formula  symmetry  case  theory  remark  ΔE_sub [eV]
In2GaAsSb2  Pmn2_1, No. 31  P_As center, on 1 of 4 sublattice sites  PBEsol  -  0.03
cubic ReO3  -  vanadium dopant on a rhenium site, on 1 of 8 sublattice sites  r²SCAN  doubtful  -1.54